Calculated properties

1. B2AsSb [R3m], Sn substituting for Sb, 1 in 7: GGA-PBE substitutional energy 0.70 eV
2. rhombohedral Al2PAs [R3m], substitutional Ge on the Al site (next to 3 As and 1 P), +0.5% (0001) biaxial strain ({111} of the parent cubic lattice), 1 out of 14 replaced: PBE+D3 substitutional energy 1.80 eV
3. SrScB4C4 [P4/m], Nb substituting for Sc, 1 in 4: GGA-PBE (remark: doubtful: it includes the strain energy of another functional's geometry) substitutional energy 2.16 eV
4. trigonal NbWSe4 [P-3m1], substitutional Cl on the Se site (site 4 of 4), site fraction 1/24: PBE+D3(BJ) substitutional energy -1.02 eV
5. tetragonal CsOs2O6 [I4_1/amd], substitutional K on the Cs site, site fraction 1/4: GGA-PBE substitutional energy 0.23 eV
6. PdSe2 [Pa-3], Br substituting for Se, 1 in 16: PET-OMat-S (machine-learned potential) substitutional energy 0.39 eV
7. beta-BiI, substitutional Se on the I site (site 1 of 2), site fraction 1/12: PBE+D3(BJ) (remark: doubtful) substitutional energy 0.96 eV
8. 3R-MoSe2 [R3m], substitutional As on the Se site (site 1 of 2), -0.75% (0001) epitaxial strain, dopant fraction 1/24: GGA-PBE (remark: doubtful: it includes the strain energy of another functional's geometry) substitutional energy 1.74 eV
9. monoclinic AgAl5 [P2/m], substitutional Ti on the Al site (next to 1 Ag and 11 Al), site fraction 1/30: r²SCAN (remark: doubtful: it includes the strain energy of another functional's geometry) substitutional energy -0.95 eV
10. tetragonal Ge2SiC [P-4m2], substitutional Al on the Si site, site fraction 1/8: r²SCAN substitutional energy 0.79 eV
11. rhombohedral NaLi6Sc [R-3m], substitutional Ga on the Li site (next to 4 Li, 1 Na and 3 Sc), site fraction 1/24: MACE-MPA-0 (machine-learned potential) substitutional energy -1.50 eV
12. monoclinic Cd5S2SeTe2 [Cm], substitutional As on the Te site (site 2 of 2), site fraction 1/6: GGA-PBEsol (remark: doubtful: it includes the strain energy of another functional's geometry) substitutional energy 0.99 eV